At the DFT (r2SCAN) level, ZnMg2Se2S (Cmc21) (remark: signs depend on the cell's orientation) shows a piezoelectric charge coefficient d15 of 6.5 pC/N, a piezoelectric charge coefficient d24 of 6.2 pC/N, a piezoelectric charge coefficient d31 of 3.8 pC/N, a piezoelectric charge coefficient d32 of 4.0 pC/N and a piezoelectric charge coefficient d33 of -8.3 pC/N.

At the r2SCAN+rVV10 and r2SCAN level, ordered Hg0.2Cd0.8Te (R3m) (remark: signs depend on the cell's orientation) shows a piezoelectric charge coefficient d15 of -2.2 pC/N, a piezoelectric charge coefficient d22 of -2.1 pC/N, a piezoelectric charge coefficient d31 of -1.4 pC/N and a piezoelectric charge coefficient d33 of 2.8 pC/N.

According to DFT (r2SCAN), As2Te2O9 (Cc) (remark: signs depend on the cell's orientation) has a piezoelectric charge coefficient d31 of -0.1 pC/N, a piezoelectric charge coefficient d32 of -6.8 pC/N, a piezoelectric charge coefficient d33 of 9.5 pC/N and a piezoelectric charge coefficient d35 of -4.7 pC/N.

According to r2SCAN+U and HSE06, VZr11O24 (P1) (remark: signs depend on the cell's orientation) has a piezoelectric charge coefficient d31 of 0.2 pC/N, a piezoelectric charge coefficient d32 of -1.1 pC/N, a piezoelectric charge coefficient d33 of 1.6 pC/N, a piezoelectric charge coefficient d34 of -0.8 pC/N, a piezoelectric charge coefficient d35 of 0.0 pC/N and a piezoelectric charge coefficient d36 of 0.2 pC/N.

At the r2SCAN and HSE06 level, VCr2S4 (Cm) (remark: signs depend on the cell's orientation) shows a piezoelectric charge coefficient d31 of 1.0 pC/N, a piezoelectric charge coefficient d32 of 2.4 pC/N, a piezoelectric charge coefficient d33 of -5.2 pC/N and a piezoelectric charge coefficient d35 of -0.1 pC/N.

According to DFT (r2SCAN), LaCuZnP2 (P3m1) (remark: signs depend on the cell's orientation) has a piezoelectric charge coefficient d15 of 24.0 pC/N, a piezoelectric charge coefficient d22 of 1.3 pC/N, a piezoelectric charge coefficient d31 of -1.1 pC/N and a piezoelectric charge coefficient d33 of 1.8 pC/N.

According to r2SCAN+U and HSE06, SmCrO4 (I4122) (remark: signs depend on the cell's orientation) has a piezoelectric charge coefficient d14 of 3.1 pC/N.

At the r2SCAN+U and HSE06 level, KVO5P (P212121) (remark: signs depend on the cell's orientation) shows a piezoelectric charge coefficient d14 of -4.3 pC/N, a piezoelectric charge coefficient d25 of -3.7 pC/N and a piezoelectric charge coefficient d36 of -2.8 pC/N.

According to DFT (r2SCAN), HfCu4S4 (I-42m) (remark: signs depend on the cell's orientation) has a piezoelectric charge coefficient d14 of -0.1 pC/N and a piezoelectric charge coefficient d36 of -2.6 pC/N.

According to r2SCAN+U and HSE06, Mn3SiS2F6 (C2) (remark: signs depend on the cell's orientation) has a piezoelectric charge coefficient d34 of -5.5 pC/N and a piezoelectric charge coefficient d36 of 4.3 pC/N.

According to DFT (r2SCAN), CdCu2GeTeS3 (Cm) (remark: signs depend on the cell's orientation) has a piezoelectric charge coefficient d11 of 0.7 pC/N, a piezoelectric charge coefficient d12 of 0.3 pC/N, a piezoelectric charge coefficient d13 of -1.5 pC/N, a piezoelectric charge coefficient d15 of 5.4 pC/N, a piezoelectric charge coefficient d24 of -3.6 pC/N and a piezoelectric charge coefficient d26 of -2.0 pC/N.

At the r2SCAN+rVV10 and r2SCAN level, SnSbBS4 (P21) (remark: signs depend on the cell's orientation) shows a piezoelectric charge coefficient d14 of 4.5 pC/N, a piezoelectric charge coefficient d16 of -9.7 pC/N, a piezoelectric charge coefficient d21 of -9.1 pC/N, a piezoelectric charge coefficient d22 of 1.1 pC/N, a piezoelectric charge coefficient d23 of -4.3 pC/N and a piezoelectric charge coefficient d25 of 22.5 pC/N.

According to DFT (r2SCAN), PtZrGe (F-43m) (remark: signs depend on the cell's orientation) has a piezoelectric charge coefficient d14 of 5.4 pC/N.

At the DFT (r2SCAN) level, NaLa2C3O9F (P-6m2) (remark: signs depend on the cell's orientation) shows a piezoelectric charge coefficient d22 of -6.1 pC/N.

According to r2SCAN+rVV10 and r2SCAN, In5CuSe8 (P-42m) (remark: signs depend on the cell's orientation) has a piezoelectric charge coefficient d14 of -10.8 pC/N and a piezoelectric charge coefficient d36 of -6.8 pC/N.

At the r2SCAN and HSE06 level, SnCr2MgSe6 (R3) (remark: signs depend on the cell's orientation) shows a piezoelectric charge coefficient d11 of 0.9 pC/N, a piezoelectric charge coefficient d14 of 1.5 pC/N, a piezoelectric charge coefficient d15 of -0.9 pC/N, a piezoelectric charge coefficient d22 of -2.1 pC/N, a piezoelectric charge coefficient d31 of -1.3 pC/N and a piezoelectric charge coefficient d33 of 4.3 pC/N.